Compound  Case  Method  Remark  d$_{min}$(O–Rh), adsorbate O to surface Rh [Å]  Intramolecular O–H bond length of the adsorbed species [Å]
C-precovered Rh(211) (7.5 C per nm²) with adsorbed OH  supercell area of 1.07 nm²  rev-vdW-DF2  the surface itself rearranges; the search may have missed a lower arrangement of the layer; may include a further rebuilding of the surface  2.12  0.98